Crystal & Space group & Functional & Result \\
\hline
LaCoSi2 & #63 & GGA-PBEsol & logarithmic mean energy of the phonons that couple 16.3 meV; London penetration depth without defects 60 nm; coherence length without defects 252 nm; spread of the superconducting gap over the Fermi surface 50 %; product of λ and the phonons' mean square energy 247 meV² \\
LiTc3Pt2 & #187 & GGA-PBEsol & logarithmic mean energy of the phonons that couple 18.8 meV; London penetration depth without defects 41 nm; coherence length without defects 54 nm; spread of the superconducting gap over the Fermi surface 96 %; product of λ and the phonons' mean square energy 320 meV²; depairing current density without defects 112 MA/cm² \\
AcTc4Ge2 & #65 & GGA-PBEsol & logarithmic mean energy of the phonons that couple 18.3 meV; London penetration depth without defects 80 nm; coherence length without defects 301 nm; spread of the superconducting gap over the Fermi surface 59 %; product of λ and the phonons' mean square energy 215 meV² \\
ThRhSi & #194 & GGA-PBEsol & logarithmic mean energy of the phonons that couple 6.7 meV; London penetration depth without defects 81 nm; coherence length without defects 10 nm; spread of the superconducting gap over the Fermi surface 50 %; product of λ and the phonons' mean square energy 235 meV² \\
CuHgSe2 & #115 & GGA-PBEsol & logarithmic mean energy of the phonons that couple 7.4 meV; London penetration depth without defects 66 nm; coherence length without defects 364 nm; product of λ and the phonons' mean square energy 102 meV² \\
Ra2Pt & P-3m1 & GGA-PBEsol & logarithmic mean energy of the phonons that couple 5.3 meV; product of λ and the phonons' mean square energy 6 meV² \\
Ti2NbH2 & #139 & GGA-PBEsol & logarithmic mean energy of the phonons that couple 19.8 meV; London penetration depth without defects 47 nm; coherence length without defects 25 nm; spread of the superconducting gap over the Fermi surface 26 %; product of λ and the phonons' mean square energy 1328 meV² \\
Zr2Nb3Se & #129 & GGA-PBEsol & logarithmic mean energy of the phonons that couple 12.8 meV; London penetration depth without defects 63 nm; coherence length without defects 24 nm; spread of the superconducting gap over the Fermi surface 42 %; product of λ and the phonons' mean square energy 244 meV² \\
Pt2ZrAl & #194 & GGA-PBEsol & logarithmic mean energy of the phonons that couple 16.9 meV; London penetration depth without defects 54 nm; coherence length without defects 1669 nm; product of λ and the phonons' mean square energy 166 meV² \\
LiSn & #199 & GGA-PBEsol & logarithmic mean energy of the phonons that couple 10.1 meV; London penetration depth without defects 40 nm; coherence length without defects 234 nm; spread of the superconducting gap over the Fermi surface 37 %; product of λ and the phonons' mean square energy 166 meV² \\
YOs2 & #227 & GGA-PBEsol & logarithmic mean energy of the phonons that couple 11.1 meV; London penetration depth without defects 66 nm; coherence length without defects 20 nm; spread of the superconducting gap over the Fermi surface 50 %; product of λ and the phonons' mean square energy 177 meV² \\
Y2NbRu3 & #65 & GGA-PBEsol & logarithmic mean energy of the phonons that couple 16.1 meV; product of λ and the phonons' mean square energy 46 meV² \\
LaN2 & #15 & GGA-PBEsol & logarithmic mean energy of the phonons that couple 21.7 meV; London penetration depth without defects 47 nm; coherence length without defects 809 nm; product of λ and the phonons' mean square energy 807 meV² \\
Zr2P3S & #99 & GGA-PBEsol & logarithmic mean energy of the phonons that couple 21.1 meV; London penetration depth without defects 51 nm; coherence length without defects 444 nm; spread of the superconducting gap over the Fermi surface 136 %; product of λ and the phonons' mean square energy 342 meV² \\
LiScSiAs & P4/nmm & GGA-PBEsol & logarithmic mean energy of the phonons that couple 21.9 meV; London penetration depth without defects 60 nm; coherence length without defects 70 nm; spread of the superconducting gap over the Fermi surface 35 %; product of λ and the phonons' mean square energy 452 meV² \\
CaPb3 & #221 & GGA-PBEsol & logarithmic mean energy of the phonons that couple 7.6 meV; London penetration depth without defects 51 nm; coherence length without defects 6781 nm; product of λ and the phonons' mean square energy 33 meV² \\
SrPaN2 & #194 & GGA-PBEsol & logarithmic mean energy of the phonons that couple 22.3 meV; product of λ and the phonons' mean square energy 276 meV² \\
Sc2BeZn3 & #166 & GGA-PBEsol & logarithmic mean energy of the phonons that couple 19.3 meV; London penetration depth without defects 58 nm; coherence length without defects 169 nm; spread of the superconducting gap over the Fermi surface 60 %; product of λ and the phonons' mean square energy 278 meV²; thermodynamic critical field at 0 K 26 mT \\
Lu2RuZn & #225 & GGA-PBEsol & logarithmic mean energy of the phonons that couple 11.1 meV; product of λ and the phonons' mean square energy 59 meV² \\
Cu2Be & I4/mmm & GGA-PBEsol & logarithmic mean energy of the phonons that couple 22.9 meV; product of λ and the phonons' mean square energy 285 meV² \\
BaAlGe & #194 & GGA-PBEsol & logarithmic mean energy of the phonons that couple 7.2 meV; London penetration depth without defects 83 nm; coherence length without defects 45 nm; spread of the superconducting gap over the Fermi surface 32 %; product of λ and the phonons' mean square energy 139 meV² \\
LiRhBeGe & #216 & GGA-PBEsol & logarithmic mean energy of the phonons that couple 9.5 meV; London penetration depth without defects 41 nm; coherence length without defects 38 nm; spread of the superconducting gap over the Fermi surface 19 %; product of λ and the phonons' mean square energy 459 meV² \\
NaMgPdH6 & #216 & GGA-PBEsol & logarithmic mean energy of the phonons that couple 45.3 meV; London penetration depth without defects 77 nm; coherence length without defects 2 nm; spread of the superconducting gap over the Fermi surface 11 %; product of λ and the phonons' mean square energy 12829 meV² \\
La5ThIn2 & #139 & GGA-PBEsol & logarithmic mean energy of the phonons that couple 7.1 meV; London penetration depth without defects 84 nm; coherence length without defects 14 nm; spread of the superconducting gap over the Fermi surface 24 %; product of λ and the phonons' mean square energy 99 meV²; depairing current density without defects 100 MA/cm² \\